[r2SCAN meta-GGA] orthorhombic CaHfO3 (Pnma, #62): electronic part of the relative permittivity (εel) = 4.09, lowest optical phonon frequency ω_opt(Γ) = 86 cm^-1, highest zone-centre vibrational frequency including the LO shift = 793 cm^-1, mean infrared-active phonon frequency = 158 cm^-1
[r2SCAN meta-GGA] monoclinic ScTiTaO6 (C2/m, #12): electronic part of the relative permittivity (εel) = 5.41, lowest optical phonon frequency ω_opt(Γ) = 49 cm^-1, highest zone-centre vibrational frequency including the LO shift = 841 cm^-1, mean infrared-active phonon frequency = 205 cm^-1
[r2SCAN meta-GGA] rhombohedral LiScS2 (R-3m, #166): electronic part of the relative permittivity (εel) = 6.22
[r2SCAN meta-GGA] rhombohedral TeO3 (R-3c, #167): electronic part of the relative permittivity (εel) = 4.53
[HSE06 hybrid DFT] ZnWO4 (P2/c): electronic part of the relative permittivity (εel) = 4.44, lowest optical phonon frequency ω_opt(Γ) = 84 cm^-1, highest zone-centre vibrational frequency including the LO shift = 927 cm^-1
[DFT (PBEsol)] κ-Al2O3: electronic part of the relative permittivity (εel) = 3.26, lowest optical phonon frequency ω_opt(Γ) = 133 cm^-1, highest zone-centre vibrational frequency including the LO shift = 923 cm^-1, Pekar factor 1/ε∞ − 1/ε_0 = 0.223 [experiment: Al2O3 (R-3c): electronic permittivity = 3.1 (single crystal, 300 K)]
[r2SCAN meta-GGA] monoclinic RbTlSb2Te4 (C2, #5): electronic part of the relative permittivity (εel) = 10.70
[r2SCAN meta-GGA] trigonal Ba2MgF6 (P-3m1, #164): electronic part of the relative permittivity (εel) = 2.45, lowest optical phonon frequency ω_opt(Γ) = 37 cm^-1, highest zone-centre vibrational frequency including the LO shift = 524 cm^-1
[r2SCAN meta-GGA] rhombohedral AgScS2 (R3m, #160): electronic part of the relative permittivity (εel) = 7.44, lowest optical phonon frequency = 37 cm^-1, highest zone-centre vibrational frequency including the LO shift = 399 cm^-1, Ag vibrational wavenumber (in phase with its own images) = 83 cm^-1
[r2SCAN meta-GGA] Cs2NaSbS4 (I-42m): electronic part of the relative permittivity (εel) = 3.76
[r2SCAN meta-GGA] hexagonal Th2(CN2)N2 (P63/mmc, #194): electronic part of the relative permittivity (εel) = 5.57, lowest optical phonon frequency ω_opt(Γ) = 11 cm^-1, highest zone-centre vibrational frequency including the LO shift = 2188 cm^-1, mean infrared-active phonon frequency = 234 cm^-1
[r2SCAN meta-GGA] trigonal Pb2GeTeSe2 (P3m1, #156): electronic part of the relative permittivity (εel) = 22.20
[r2SCAN meta-GGA] tetragonal PbLaO2Cl (I4mm, #107): electronic part of the relative permittivity (εel) = 4.33, lowest optical phonon frequency ω_opt(Γ) = 84 cm^-1, highest zone-centre vibrational frequency including the LO shift = 512 cm^-1, mean infrared-active phonon frequency = 124 cm^-1
[r2SCAN meta-GGA] trigonal BaGeTeO6 (P312, #149): electronic part of the relative permittivity (εel) = 3.24, lowest optical phonon frequency ω_opt(Γ) = 93 cm^-1, highest zone-centre vibrational frequency including the LO shift = 734 cm^-1, mean infrared-active phonon frequency = 141 cm^-1
[r2SCAN meta-GGA] monoclinic SrMgZn4P4 (P21/m, #11): electronic part of the relative permittivity (εel) = 10.28, lowest optical phonon frequency ω_opt(Γ) = 70 cm^-1, highest zone-centre vibrational frequency including the LO shift = 348 cm^-1, mean infrared-active phonon frequency = 131 cm^-1
[r2SCAN meta-GGA] monoclinic MgNbC2O5 (C2/m, #12): electronic part of the relative permittivity (εel) = 3.56